DFT results

Ge(111), with one H on each top Ge atom, etch step (*Ge)3GeH + H2O(g) + H2O(g) → (*Ge)2GeH(OH) + *GeH + H2O(g) (H2O breaking the Ge-Ge back bond, with a second H2O as the proton's relay), 1.25 nm² cell | RPBE//r2SCAN+rVV10 (remark: not checked against measurements) | E_coads (both molecules before reaction, negative when bound): 0.03 eV | net energy change from isolated reactants to isolated products: 1.34 eV | E(adsorbed products) − E(separated reactants): 1.34 eV | energy required to desorb the volatile reaction product: 0.01 eV
amorphous SiO2 with an OH coverage of 4.1 nm⁻², etch step (*O)SiF3 + HF(g) + NH3(g) → *OH + NH3(g) + SiF4(g) (HF breaking the last Si-O back bond, with NH3 as the proton's relay; once the site has reacted with 2 HF), one Si at the site coordinated before the step to F at 1.56, 1.57 and 1.57 Å and O at 1.60 Å, 1.45 nm² simulation cell | rev-vdW-DF2//r2SCAN+rVV10 (remark: not checked against measurements; one patch of a glass that a learned potential made; one site of one small amorphous model; the surface is metastable, as it has a lower form) | E_coads of both molecules before reaction (negative if bound): -1.29 eV | energy of reaction between the separated reactants and the separated products: -0.26 eV | reaction energy to the adsorbed products, referenced to the separated reactants, excluding desorption: -1.09 eV | energy to desorb both gaseous products: 0.83 eV
β-Si3N4(0001) with mixed NH2 (6.0 per nm²) and NH (6.0 per nm²) termination, reaction N-SiH3* + NH3 + NH3 → N-SiH2(NH2)* + H2 + NH3 (co-reactant's ligand exchange; following N-H* + SiH3(NiPr2) → N-SiH3* + HNiPr2; the grafted Si is bonded to one NH of the surface), periodic surface cell, 1.50 nm² | ωB97M-V//r2SCAN+rVV10 (remark: not checked against measurements) | pre-reaction co-adsorption energy of both molecules, negative for binding: -0.67 eV | E(separated products) − E(separated reactants): -0.48 eV | reaction energy to the adsorbed product state, referenced to the separated reactants, before desorption: -0.88 eV | ΔE_des for release of both gas-phase products: 0.40 eV
(110) surface of silicon with every outermost atom terminated by a single hydrogen atom, etch step (*Si)(*SiH)2Si(OH) + H2O(g) + NH3(g) → (*Si)(*SiH)Si(OH)2 + *SiH2 + NH3(g) (H2O breaking the Si-Si chain bond, with NH3 as the proton's relay), supercell cross-section 1.25 nm² | RPBE//r2SCAN+rVV10 (remark: not checked against measurements) | E_coads (both molecules before reaction, negative when bound): -0.43 eV | net energy change from isolated reactants to isolated products: 0.98 eV | E(separated products) − E(separated reactants) at the best site found: 0.83 eV | E(adsorbed products) − E(separated reactants): 0.70 eV | energy required to desorb the volatile reaction product: 0.28 eV
Si0.5Ge0.5(100)-(2×1):H (one H per dimer atom), etch step (*Ge)2(*GeH)Si(OH) + H2O(g) + H2O(g) → (*Ge)(*GeH)Si(OH)2 + *GeH + H2O(g) (H2O breaking the Si-Ge back bond, with a second H2O as the proton's relay), reacting Si: initial d(Si-O) = 1.66 Å, d(Si-Ge) = 2.39, 2.39, 2.46 Å, 2.39 Å bond broken, 1.22 nm² supercell | RPBE//r2SCAN+rVV10 (remark: not checked against measurements; one random arrangement of the alloy) | E_coads (both molecules before reaction, negative when bound): -0.30 eV | net energy change from isolated reactants to isolated products: 0.14 eV | E(separated products) − E(separated reactants) at the best site found: 0.10 eV | E(adsorbed products) − E(separated reactants): 0.20 eV | energy required to desorb the volatile reaction product: -0.05 eV